MACE-MPA-0+D3(BJ) (machine-learned potential) gives a neutral Cd vacancy in CsYCdSe3 in Cmcm (36-atom cell, from the pure elements) a formation enthalpy of 2.12 eV.

DFT (PBE) predicts that neutral interstitial N in TaNb2N3 in P-6m2 (pure-element reservoirs, 24-atom supercell) (remark: doubtful: it includes the strain energy of another functional's geometry) has a formation enthalpy of 5.21 eV.

DFT (PBE) gives a neutral Mo monovacancy (site 1 of 2) in molybdenum mononitride in P63/mmc (N-rich case, periodic cell with 32 atoms) a formation enthalpy of 0.20 eV.

PBE+D3 predicts that a neutral P monovacancy in Ga3PAsSb in P3m1 (pure-element reservoirs, 24-atom supercell) (remark: doubtful: it includes the strain energy of another functional's geometry) has a formation enthalpy of 1.81 eV.

DFT (PBEsol) gives a neutral Ga-on-In antisite in InGaZnO4 in R3m (28-atom cell, from the pure elements) a formation enthalpy of -0.27 eV.

DFT (r2SCAN) gives a neutral Cu monovacancy (next to 1 Al and 11 Cu) in Cu3Al in P21/m (Cu-rich case, periodic cell with 32 atoms) (remark: doubtful: it includes the strain energy of another functional's geometry) a formation enthalpy of 1.13 eV.

revPBE predicts that neutral interstitial H in alumina in R-3 (O-rich case, periodic cell with 40 atoms) (remark: doubtful: it includes the strain energy of another functional's geometry) has a formation enthalpy of 5.02 eV.

DFT (PBEsol) gives a neutral Nb monovacancy in a sheet of niobium diselenide (Nb-rich case, periodic cell with 36 atoms) a formation enthalpy of 5.16 eV.

DFT (PBEsol) gives a neutral Tl monovacancy (next to 3 Br and 3 I) in Tl3Br2I in P-6m2 (pure-element reservoirs, 24-atom supercell) a formation enthalpy of 1.59 eV.

SevenNet-0 (machine-learned potential) gives neutral interstitial O in AlTaN2O in Cc (pure-element reservoirs, 40-atom supercell) a formation enthalpy of 0.13 eV.

DFT (r2SCAN) predicts that a neutral Li interstitial in Pb7S2Te5 in C2/m (42-atom cell, from the pure elements) (remark: doubtful: it includes the strain energy of another functional's geometry) has a formation enthalpy of 0.12 eV.

DFT (r2SCAN) gives a neutral Ge vacancy (next to 2 Ge and 2 Pb) in PbGe3 in P-4m2 (32-atom cell, Ge-rich) (remark: doubtful: it includes the strain energy of another functional's geometry) a formation enthalpy of 1.44 eV.